{"formula": "sigma-5 (210)[001] symmetric tilt grain boundary in fcc Cu with Mo impurity", "case": "1 solute atom per 0.86 nm²", "xc": "RPBE", "remark": "the same calculation in r2SCAN missed its lab check", "segregation energy at the most stable site, relative to a substitutional site in bulk Cu (negative = favorable segregation) [eV]": -0.20}